Calculations on Sc4Pb3Ge5 in Cm with PET-MAD-S 1.6 (machine-learned potential) yield a formation energy of -0.38 eV per atom.
With OFR2, we obtain for Zn2CdHgTe4 in I-42m (remark: doubtful: it includes the strain energy of another functional's geometry) a formation energy of -0.39 eV per atom.
With r²SCAN+SOC, we obtain for the (100) surface of Nb2Cu in P4/nmm (8.1 Å film) (remark: doubtful: it includes the strain energy of another functional's geometry) a γ_surf of 2.38 J/m2.
With HSE03, we obtain for the neutral Y_Ga defect in YRuGa in P-6m2 (36-atom host supercell) a density of states within about 0.4 eV of the Fermi energy of 0.549 states/eV per atom.
With HSE, we obtain for the ordered TiIn0.8Ga0.2(101) surface in P4/mmm (film thickness 11.6 Å) a theoretical VBM–CBM gap of 0.00 eV.
Calculations on the TaPdZn2(110) surface in P4/mmm (film thickness 10.1 Å) with WC yield a density of states within about 0.2 eV of the Fermi energy of 0.600 states/eV per atom.
Calculations on the B-tantalum pentoxide(110) surface (film thickness 9.1 Å) with WC yield an ionization potential of 6.60 eV.
With LDA, we obtain for ZrZn3 in P6_3/mmc a density of states within about 0.4 eV of the Fermi energy of 0.403 states/eV per atom.